First-principles data

[r²SCAN] interstitial B at the coincidence interface of Al3Sc(111) with N-terminated WC-type TaN(0001), interfacial solute density of one atom per 0.87 nm², 1:4 surface cells in coincidence at 0°, TaN side strained by -1.6% and -1.6% (remark: not checked against measurements; an idealized interface, with no sites tried inside the TaN; the conductor would break within itself first; the fracture surfaces are metastable): free-surface segregation energy from an interstitial site in bulk Al3Sc (negative if bound) (solute on the TaN fracture surface) = -3.46 eV
[r²SCAN] interfacial nitrogen interstitial in coincidence-matched Al3Sc(111)/TiN(111) with the TiN slab terminated by Ti, interfacial solute density of one atom per 0.87 nm², 1:4 surface cells in coincidence at 0°, TiN side strained by -3.4% and -3.4% (remark: not checked against measurements; an idealized interface, with no sites tried inside the TiN; the conductor would break within itself first): free-surface segregation energy from an interstitial site in bulk Al3Sc (negative if bound) (solute on the Al3Sc fracture surface) = -0.71 eV
[r²SCAN] interstitial C at the coincidence interface of Al3Sc(111) with Si-terminated 3C-SiC(111), interfacial solute density of one atom per 1.16 nm², 4:13 surface cells in coincidence at 13.9°, SiC side strained by 4.1% and 4.1% (remark: not checked against measurements; an idealized interface, with no sites tried inside the SiC; the conductor would break within itself first; includes a transfer of charge that parted faces wouldn't have): free-surface segregation energy from an interstitial site in bulk Al3Sc (negative if bound) (solute on the SiC fracture surface) = 0.27 eV
[r2SCAN+rVV10] interstitial O at the coincidence interface of Al3Sc(111) with two sheets of graphene, 0.87 nm² per solute atom, 3:16 coincidence of surface unit cells, 30° in-plane rotation, strain in graphene of 1.8% and 1.8% (remark: not checked against measurements; an idealized interface, with no sites tried inside the graphene): free-surface segregation energy from an interstitial site in bulk Al3Sc (negative if bound) (solute on the Al3Sc fracture surface) = -1.64 eV